DFT results

With HSE06+D3, we obtain for ZrNa2Cl6 in No. 148 a theoretical smallest direct gap of 4.95 eV, a theoretical band gap with SOC of 4.89 eV, a density of 2.60 g/cm3 and a formation energy ΔEcp relative to the most competing phases of -19 meV per atom. Experimentally, ZrNa2Cl6 (P-3m1) has a density of 2.34 g/cm³.
With r2SCAN, we obtain for the CdSc2Ge2 (211) surface in No. 127 an E_vac − EF of 4.0 eV.
Calculations on Cu2BiO4 in No. 88 with r²SCAN+U yield a volume of 12 Å^3/atom.
With r²SCAN+rVV10, we obtain for K6HgSe4 in P63mc a net magnetic moment μ of 0.0 μ_B/atom.
Calculations on Ag2InGaS4 in I-4 with HSE06 yield a theoretical bandgap of 1.8 eV.
Calculations on Nd3Rh7Sb4 in C2/m with r2SCAN (remark: 4f moments left out) yield a net magnetic moment μ of 0.0 μ_B/atom.
With RPBE, we obtain for the (103) surface of Re2Al in I4/mmm a specific surface energy of 2.5 J/m2.
With r2SCAN, we obtain for the Ni3Fe7 (001) surface in No. 123 a specific surface energy of 2.5 J/m2.
Calculations on GaCuTeS in No. 9 with HSE06 with spin-orbit coupling where it matters, at 300 K yield a density of states effective mass of holes calculated with the HSE06 hybrid functional of 0.46 m₀.
Calculations on NdBrF2 in No. 11 with DD-r²SCANH (remark: 4f levels left out) yield a theoretical bandgap of 7.1 eV.
With r2SCAN, we obtain for AlGa6La2B in No. 164 a ΔHf of -0.2 eV per atom.
Calculations on the orthorhombic ZrCaO3 (110) surface in No. 62 with r²SCAN+U yield a specific surface energy of 1.4 J/m2.